| Compound | Symmetry | Case | Method | Work function [eV] | measured |
|---|---|---|---|---|---|
| orthorhombic PtSi | Pnma | (100) surface, 13.9 Å film | revPBE | 4.89 | PtSi (Pnma): work function 5.4 eV (approximate mid-value of reported values) |
| AuCuSn<sub>2</sub> | Imm2 | (010) surface plane, film thickness 16.0 Å | PBE | 4.43 | - |
| SrMgScCd | - | (110) slab, approximately 8 Å thick | MS2 | 3.20 | - |
| ZrSb | P213 | (001) surface, 8.4 Å film | PBEsol | 3.98 | - |
| PdNiGeSi | P2<sub>1</sub>/m | (010) surface plane, film thickness 5.2 Å | PBEsol | 4.55 | - |
| KCoMnAs<sub>2</sub> | I-4m2 | (100) surface plane, film thickness 5.7 Å | PBEsol | 3.34 | - |
| NiAs-type PtBi | - | (11-20) surface plane, film thickness 6.5 Å | r2SCAN | 4.56 | - |
| ordered Hf<sub>0.5</sub>Ti<sub>0.5</sub>Si | Pmn2<sub>1</sub> | (100) surface plane, film thickness 7.4 Å | PBE | 3.76 | - |
| Nb2CrMnP2 | Pmn21 | (100) surface, 7.0 Å film | AM05 | 3.80 | - |
| YIr2Si2 | I4/mmm | (100) surface, 8.0 Å film | LDA | 4.66 | - |
| HfWN<sub>2</sub> | P-6m2 | (11-20) surface plane, film thickness 7.4 Å | PBE | 4.03 | - |
| rock-salt YBi | Fm-3m | (001) surface plane, film thickness 15.8 Å | PBE | 3.96 | - |
| anti-NiAs-type NbN | - | (10-10) surface plane, film thickness 7.7 Å | PBE | 3.63 | NbN (phase not stated): work function 3.92 eV |
| ε-FeSi-type NiSi | - | (001) surface plane, film thickness 8.9 Å | WC | 4.68 | NiSi (Pnma): work function 4.84 eV (approximate value) |
| VMoNi<sub>4</sub> | C2/m | (110) surface plane, film thickness 4.9 Å | PBE | 4.38 | - |
| IrNiGe2 | P21/m | (010) surface, 3.6 Å film | PBEsol | 4.69 | - |